DFT results

Task: estimate the LAK on r2SCAN geometries result for a Ga atom (bonded to 4 O; 2.64 Å from the defect) at an O vacancy holding two H (charge 0; as two H on metals; the missing O was bonded to 3 In and 1 Ga; nearest metals Ga at 1.9 Å, In at 2.2 Å, In at 2.3 Å, In at 2.5 Å and In at 3.4 Å) in amorphous In-Ga mixed oxide with a molar In-to-Ga ratio of 2:1 (remark: such values missed their lab check; a learned potential made the glass; the sign means little, as η is near 1).
Answer: ⁷¹Ga quadrupolar coupling constant C_Q 17.6 MHz

Q: What does RPBE on r2SCAN+rVV10 geometries give for an MFM capacitor at V = 0 (film: Pca21 Hf0.5Zr0.5O2 (001), both electrodes: Zr (0001)) (cation-ordered monodomain film of 8 cation layers, hcp Zr electrodes strained to the film lattice, sharp interfaces, P relative to cubic fluorite) (remark: not checked against measurements; the electrode is strained by up to 6.6%; an electrode reconstructed)?
A: The through-thickness electric field in the film (positive along P, negative against it) is 2.5 MV/cm.

Q: What does r2SCAN+rVV10 give for the band of the bend of SiH bonded to Ge and two Si (2 modes per cell) at the reacting site after the step SiH4(g) → SiH3* + H* (at the two atoms of one dimer (bare Si and bare Ge)) on Si(001)-2×1 with all other surface sites capped by H (cell area 2.4 nm²) (remark: not checked against measurements; this method's intensities are noisy on Si and Ge, and weak ones by twofold or more; the product may have lower forms)?
A: The IR intensity per cell with the field normal to the surface is 0.5 km/mol.

Task: estimate the rev-vdW-DF2 on r2SCAN+rVV10 geometries result for the reaction Si-N + HF → Si-F + H-N of one molecule with one Si-N bond in a-SiN:H with 20 at.% H (Si44N62H26 model) (one 1.86 Å bond screened for low product energy, nearest neighbours 4 N for the attacked Si and 3 Si for the leaving N, whose remaining bonds lie 120° and 128° from this one) (remark: barely checked against measurements; the glass is a bond-switching model; probably about 0.2 eV too low, to judge by coupled cluster on molecules).
Answer: E_TS (vs. free gas + empty glass) 0.87 eV and reaction barrier measured from the molecule's most stable state beside the bond 0.70 eV

Q: What does PBE0-D3(BJ)//ωB97X-D3(BJ) give for the gas-phase dissociation IrS2 → IrS + S (remark: not checked against measurements)?
A: The 0 K bond dissociation energy is 4.09 eV.

Q: What does ωB97M-V//ωB97X-D3(BJ) give for the gas-phase dissociative ionization e⁻ + GeCl2(C2H4) → GeCl(C2H4) + Cl⁺ + 2 e⁻ (remark: not checked against measurements)?
A: The 0 K thermochemical limit for the reaction is 16.67 eV.

Task: estimate the RPBE result for a single copper adatom on tantalum (110) subjected to 1.5% in-plane biaxial compression (remark: the same calculation in r2SCAN+rVV10 missed its lab check on metal adatoms).
Answer: E_b of the adatom relative to the free atom (negative = bound) -3.285 eV

Task: estimate the PBE0-D3(BJ)/SMD//B3LYP-D4 result for the aqueous cleavage of the Si-Si bond of Si(SiH3)2(OH)-SiH3 (a cluster model of silicon) by HF2⁻ (1 further explicit water, etchant at 1 mol/L, associative path) (remark: this method missed its lab check; rough, as its top isn't a saddle; with so few waters the separated reactants lie too high, so the etchant seems too reactive).
Answer: Gibbs free energy of activation ΔG‡ at 25 °C for the greatest climb from the reactants or any previously reached minimum 83.1 kJ/mol and log10 k (Eyring, per bond, k in s⁻¹, 25 °C, 1 M etchant) -1.8

Task: estimate the rev-vdW-DF2 result for MoO(OH)Cl* dissociation to MoOCl* + OH* on β-Mo2N(001) (Mo/N termination).
Answer: Mo-O bond length in the transition state (breaking bond) 3.04 angstrom, transition-state imaginary-mode wavenumber with immobile slab atoms, sign dropped 100 cm⁻¹, net Bader charge of the adsorbate at the transition state -1.25 e and ZPE correction to the forward barrier -0.03 eV

Q: What does rev-vdW-DF2//r2SCAN+rVV10 give for the reaction O-H* + SiMe3(NEt2) → O-SiMe3* + HNEt2 (SiMe3(NEt2) = (diethylamino)trimethylsilane) on amorphous SiO2 with 4.1 OH per nm² (1.45 nm² cell) (remark: r2SCAN+rVV10 missed its lab check on barriers; one patch of a glass that a learned potential made; the adsorbed and transition states count from slightly different forms of the surface; the reference surface relaxed to a lower form; the slab has a lower form)?
A: The activation energy E_a referenced to the adsorbed state is 0.39 eV.

Task: estimate the r²SCAN result for a Zn atom (neighbours O at 1.97, 2.00 and 2.00 Å; H at 1.76 Å; nearest metal In at 3.08 Å; 1.76 Å from the defect) at an O vacancy holding two H (charge +2; as one H on metal and a hydroxyl; the missing O was bonded to 1 In and 3 Zn; nearest metals In at 2.0 Å, Zn at 2.1 Å, Zn at 2.3 Å, Zn at 2.8 Å and Zn at 3.1 Å) in amorphous In-Ga-Zn oxide (In:Ga:Zn = 3:1:1) (remark: not checked against measurements; a learned potential made the glass; without the cell's charged background, about 0.2 eV higher per unit of positive charge; with the core hole its sign may differ).
Answer: initial-state ΔBE(Zn 1s) vs. the Zn mean in the defect-free film 0.93 eV and Zn 1s binding energy shift in the initial-state approximation, relative to the same atom without the defect 0.83 eV

Q: What does RPBE give for a single Ir adatom at a B step (with a triangular microfacet), with Ta in every second site of its edge, of Ir(111) (remark: the same calculation in r2SCAN+rVV10 missed its lab check on barriers; the added element's arrangement is assumed)?
A: The migration barrier on the upper terrace, by hopping is 0.459 eV, the E_a for hopping along the step foot is 0.996 eV, the step-down diffusion barrier via the hopping mechanism, relative to the upper-edge site is 0.428 eV, the Ehrlich–Schwöbel barrier via hopping (saddle-point energy at the step minus that on the terrace) is -0.674 eV, the push-out barrier for step descent, from the upper edge is 0.550 eV and the step-edge (Ehrlich–Schwoebel) barrier for interlayer exchange, descent saddle minus terrace saddle is -0.552 eV.

Task: estimate the HSE06 on r2SCAN geometries result for an O atom (bonded to 3 Ga and 1 Zn; 3.33 Å from the defect) at an O vacancy (charge 0; the missing O was bonded to 1 In and 3 Zn; nearest metals In at 1.4 Å, Zn at 1.7 Å, Zn at 2.1 Å, Zn at 2.4 Å and Ga at 3.7 Å) in InGaZnO4 (amorphous, quench rate = 270 K/ps) (remark: such values missed their lab check; a learned potential made the glass).
Answer: ¹⁷O QCC (C_Q) -3.12 MHz

Task: estimate the B2GP-PLYP-D3(BJ)//ωB97X-D3(BJ) result for the gas-phase dissociative electron attachment e⁻ + MeCN → CH2CN + H⁻ (parent molecule: acetonitrile) (remark: not checked against measurements).
Answer: 0 K thermochemical limit for the reaction 3.53 eV

Q: What does HSE give for Se on C's site in 4H-SiC (P63mc) (in its lowest form at each charge) (remark: not checked against measurements)?
A: The ε(+1/0) − E_VBM at ΔV/V = -1.5% (hydrostatic) is 2.721 eV, the ε(+1/0) − E_VBM at ΔV/V = +1.5% (hydrostatic) is 2.684 eV, the thermodynamic transition level ε(+1/0) relative to the valence band maximum under -2% biaxial strain in the (001) plane is 2.679 eV, the thermodynamic transition level ε(+1/0) relative to the valence band maximum under +2% biaxial strain in the (001) plane is 2.524 eV, the (+1/0) charge transition level above the VBM at -1% strain under uniaxial stress along [100], most favorable defect orientation is 2.630 eV and the (+1/0) charge transition level above the VBM at +1% strain under uniaxial stress along [100], most favorable defect orientation is 2.640 eV.

Q: What does r2SCAN+rVV10 give for the reaction Ru(PhEt)(Et-chd) → Ru(PhEt)* + Et-chd* (Ru(PhEt)(Et-chd) = (1-ethyl-1,4-cyclohexadiene)(ethylbenzene)ruthenium) at a full inhibitor layer of pyridine (bound by pyridine → pyridine*; 2.5 per nm²) on pristine Ru(0001) (1.57 nm² supercell) (remark: not checked against measurements; from a constrained structure, not a true saddle; the inhibitors move aside, over an unknown barrier)?
A: The transition-state level, with the zero of energy at the separated reactants is 3.99 eV, the activation energy E_a referenced to the adsorbed state is 5.04 eV and the TS energy on the inhibited surface relative to that on the uninhibited surface, each at its best site is 6.10 eV.

Task: estimate the LC-ωPBE-D3(BJ)/SMD//B3LYP-D4 result for the reaction of H3PO4 with YCl2(H2O)–OY(OH)2(H2O) (model compound for Y2O3) that cleaves the Y–O linkage in aqueous solution (microsolvated by 3 extra waters, 1 mol/L etchant, metal binds the entering ligand first) (remark: this method missed its lab check; includes the metal's uptake of water; the metal may hold too few waters; forms with a further bridge, which can be much lower, were left out).
Answer: Gibbs energy change ΔG for forming the prereaction complex from the separated reactants at 25 °C -136.9 kJ/mol, relative Gibbs energy of TS1 (Y-O formation, 25 °C, separated reactants taken as zero) -129.3 kJ/mol, G(first intermediate) − G(separated reactants) at 25 °C (intermediate with the bond intact and a new non-water group on the metal) -184.2 kJ/mol, ΔG(separated reactants → TS2) at 25 °C (H transfer) -145.1 kJ/mol, Gibbs free energy change at 25 °C from the separated reactants to the second intermediate, with the bond intact and a new non-water ligand on the metal center -145.4 kJ/mol and ΔG‡ for Y-O bond cleavage via TS3 measured from the separated reactants at 25 °C -138.6 kJ/mol

Task: estimate the rev-vdW-DF2//r2SCAN+rVV10 result for the reaction SiCl4(g) + H* → SiCl3* + HCl(g) (exchange with a surface group; the two bonds swap partners) at a surface Ge atom on H-covered Ge(111) (1.25 nm² cell) (remark: not checked against measurements).
Answer: E_a (relative to the adsorbed state) 2.02 eV, ΔE‡ measured from the infinitely separated reactants 1.78 eV, reverse barrier from the adsorbed products 1.70 eV and overall activation energy, largest rise from any state to a later one, with desorption included 2.02 eV

Task: estimate the optB88-vdW//rev-vdW-DF2 result for the dissociation of adsorbed CH3CH2CH2C into adsorbed CH3CH2CHC and H on Rh(211) (remark: the same calculation in rev-vdW-DF2 missed its lab check).
Answer: transition-state energy relative to the adsorbed reactant 0.56 eV

Q: What does r2SCAN on HSE06 geometries give for a vacancy on the oxygen sublattice in cubic yttrium(III) oxide (Ia-3, cubic) (charge -1, spin 1/2, about C1 symmetry, nucleus: Y with 5 O at 2.28 to 2.30 Å, 4.0 Å from the atom with the most spin) (remark: hardly checked against measurements for such a metal; the orbital term is left out, and may be large; the isotropic part lacks core polarization)?
A: The ⁸⁹Y Fermi contact coupling a_iso is -52.1 MHz and the A_dip(⁸⁹Y) (A∥ = A_iso + 2A_dip) is -2.75 MHz.

Q: What does r2SCAN on r2SCAN+rVV10 geometries give for the reaction Si-CH3 + NH3 → Si-NH2 + CH4 of one molecule with one Si-CH3 bond in hydrogenated amorphous silicon-carbon alloy (a-SiC:H) with 42 at.% H (model composition Si40C44H60) (single typical site, bond length 1.89 Å, first shell of target Si: 4 C, of leaving C: 3 H and 1 Si, angles to the bond at C: 111°, 111°, 112°) (remark: not checked against measurements; the glass is a bond-switching model)?
A: The E(pre-reaction complex) − E(empty glass) − E(free molecule) is 0.69 eV.

Task: estimate the PBE0-D3(BJ) result for gaseous GeH3(OtBu).
Answer: shortest centre–ligand Ge–H bond length 1.523 angstrom, max. Ge-H bond length (central atom to ligand) 1.533 angstrom, coordination bond length Ge-O, central atom to ligand 1.775 angstrom, IAO charge on the central Ge 0.73 e and Q_Bader of the central Ge 1.68 e

Q: What does PBEsol on rescaled r2SCAN geometries give for a free-standing 0.61 nm thick (100) film of Al3Sc (Pm-3m) (3 atomic layers, both faces Al-terminated, with 6 N atoms/nm² adsorbed in an ordered layer on the top face)?
A: The DOS(E_F) normalised by the number of atoms in the conductor is 0.396 states/(eV atom).

Q: What does HSE give for the carbon interstitial in zinc-blende boron monophosphide (charge state +1, 1 unpaired electron) (remark: from a small supercell, whose images affect the defect strongly)?
A: The nearest-neighbor C–B distance is 1.44 angstrom, the spring constant for stretching between carbon and the closest boron atom is 33.3 eV/Å², the d_C–P (2 nearest P) is 1.75 angstrom and the force constant k of the C–P stretch (2 nearest P atoms) is 18.7 eV/Å².